DFT results

HSE06 predicts that Li on Al's site in alpha-Al2O3 in R-3c (charge -1, spin 1/2, about C1 symmetry, nucleus: Al with 6 O at 1.83 to 1.97 Å, 1.87 Å from the atom with the most spin) (remark: the isotropic part lacks core polarization) has a principal ²⁷Al hyperfine value (smallest in size) of -21.9 MHz, a principal ²⁷Al hyperfine value (middle in size) of -25.0 MHz and a principal ²⁷Al hyperfine value (largest in size) of -25.8 MHz.
HSE06 gives Ga on Al's site next to Y on Al's site in wurtzite AlN in P63mc (charge +1, spin 1/2, about C1 symmetry, nucleus: Al with 4 N at 1.85 to 1.91 Å, 1.91 Å from the atom with the most spin) (remark: the isotropic part lacks core polarization) a principal ²⁷Al hyperfine value (smallest in size) of -24.8 MHz, a principal ²⁷Al hyperfine value (middle in size) of -26.7 MHz and a principal ²⁷Al hyperfine value (largest in size) of -27.3 MHz.